Q: What does r2SCAN give for Pd12Zn3As in P4/mmm, tetragonal?
A: The energy of formation is -0.3 eV per atom.

Q: What does r2SCAN+rVV10 give for C16H17BrN2O4 in P-1, triclinic?
A: The energy of formation is -0.2 eV per atom.

Task: estimate the r2SCAN result for Sr3Al3Ge2 in Cmcm.
Answer: energy of formation -0.5 eV per atom

Q: What does r2SCAN+U+rVV10 give for C12H18Co3N4O18 in P-1, triclinic?
A: The energy of formation is -0.9 eV per atom.

Task: estimate the r2SCAN result for YIn(BO3)2 in R-3, rhombohedral.
Answer: energy of formation -2.8 eV per atom

Q: What does r2SCAN give for Mg5Rh2AgIn2 in P4/mbm, tetragonal?
A: The energy of formation is -0.3 eV per atom.

Task: estimate the r2SCAN+rVV10 result for YbIn2Se4 in Cccm, orthorhombic.
Answer: energy of formation -1.1 eV per atom

Q: What does r2SCAN give for La3Rh4Si4 in I-43m, cubic?
A: The energy of formation is -1.0 eV per atom.

Task: estimate the r2SCAN result for Hf2Ni9Ge in P4/mmm, tetragonal.
Answer: energy of formation -0.4 eV per atom

Task: estimate the r2SCAN result for CuCoIrS4 in Imma, orthorhombic.
Answer: energy of formation -0.5 eV per atom

Task: estimate the r2SCAN result for NdPS in Pnma, orthorhombic.
Answer: energy of formation -1.8 eV per atom

Q: What does r2SCAN give for Nb3WMo6 in P21/m, monoclinic?
A: The energy of formation is -0.1 eV per atom.

Q: What does r2SCAN+rVV10 give for Y6BTe5 in C2/m, monoclinic?
A: The energy of formation is -1.4 eV per atom.

Task: estimate the r2SCAN result for K3Cu2Cl9 in P-3m1.
Answer: energy of formation -1.3 eV per atom

Q: What does r2SCAN give for RuRhGaSi in F-43m, cubic?
A: The energy of formation is -0.6 eV per atom.

Q: What does r2SCAN+rVV10 give for K3BrF2 in Immm?
A: The energy of formation is -2.6 eV per atom.

Task: estimate the r2SCAN result for Y4Ru2Ag in R-3m, rhombohedral.
Answer: energy of formation -0.3 eV per atom

Task: estimate the r2SCAN result for KBaRhH6 in F-43m.
Answer: energy of formation -0.6 eV per atom

Task: estimate the r2SCAN+U result for Na3Tl3PuI8 in R-3m, rhombohedral.
Answer: energy of formation -1.2 eV per atom

Q: What does r2SCAN+U give for CaCuO2 in Pnma, orthorhombic?
A: The energy of formation is -2.0 eV per atom.

Q: What does r2SCAN+U give for Ni15O16 in R-3m, rhombohedral?
A: The energy of formation is -1.1 eV per atom.

Task: estimate the r2SCAN result for CuMgPtO4 in Imma, orthorhombic.
Answer: energy of formation -1.3 eV per atom

Q: What does r2SCAN give for CuIrS2 in R-3m, rhombohedral?
A: The energy of formation is -0.4 eV per atom.

Task: estimate the r2SCAN result for AgZrTeO6 in C2/c, monoclinic.
Answer: energy of formation -1.6 eV per atom

Task: estimate the r2SCAN result for Y4CuBi in P21/m.
Answer: energy of formation -0.4 eV per atom

Q: What does r2SCAN+rVV10 give for Y6Rh2AuTe3 in C2/m?
A: The energy of formation is -1.2 eV per atom.

Task: estimate the r2SCAN result for BaNiGa4 in Pmma.
Answer: energy of formation -0.4 eV per atom

Task: estimate the r2SCAN+rVV10 result for Ba4GeI4 in C2/m, monoclinic.
Answer: energy of formation -1.6 eV per atom

Q: What does r2SCAN+rVV10 give for CsLaHgCl6 in P-31c, trigonal?
A: The energy of formation is -2.0 eV per atom.

Q: What does r2SCAN+rVV10 give for K3MnZr2Te6 in C2/m, monoclinic?
A: The energy of formation is -1.1 eV per atom.

Task: estimate the r2SCAN result for AcAgO2 in P63/mmc, hexagonal.
Answer: energy of formation -2.3 eV per atom

Task: estimate the r2SCAN result for Mg2ZnIn3 in Cm.
Answer: energy of formation 0.0 eV per atom